A surface Al atom (bonded to 3 O, and to O of the adsorbate; 0.1 Å below the adsorbate-free surface's top heavy atom) beside reacted acetic acid (split into C2H3O2 (on Al) and H (on O)) on bare amorphous Al2O3 substrate (adsorbed at an areal density of 0.90/nm²) was studied in HSE06 ΔSCF on r²SCAN+rVV10 geometries (remark: one small patch, and a learned potential made the glass; its calibration, in a metal, may not carry over; other products may be lower), where its core-level Al 2p3/2 binding energy (from the vacuum level of the adsorbate-free surface, calibrated to one measured line) equals 79.79 eV.
A surface Al atom (bonded to 9 Al, and to W of the adsorbate; 0.1 Å below the adsorbate-free surface's top heavy atom) beside the adsorbed product of the step WF5* → WF4* + F* (earlier: WF6 dissociates at its bond to F) on clean Al(111) (adsorbed at an areal density of 0.91/nm²) was studied in RPBE ΔSCF on r²SCAN+rVV10 geometries (remark: its lab check passed, but had no case like this; not fully relaxed in its magnetic state; may be in another magnetic state; the product may have lower forms), where its core-level Al 2p3/2 binding energy (from the Fermi level, calibrated to one measured line) equals 72.44 eV and its core-level Al 2p3/2 binding-energy shift (relative to the substrate's own line) equals -0.20 eV.
Within PBEsol ΔSCF on r²SCAN+rVV10 geometries, a surface Al atom (bonded to 3 N, and to F of the adsorbate; 1.7 Å below the adsorbate-free surface's top heavy atom) beside reacted CF2 (split into C (on Al and N) and 2 × F (on Al)) on AlN(0001) with 0.75 F per top-layer Al atom (adsorbed at an areal density of 1.00/nm²) (remark: its lab check passed, but had no case like this; the slab has an unscreened polarization field; the slab's own field lowers the top's lines by roughly 0.55 eV against the substrate's; its calibration, in a metal, may not carry over; other products may be lower) is found to have a core-level Al 2p3/2 binding energy (from the vacuum level of the adsorbate-free surface, calibrated to one measured line) of 79.80 eV.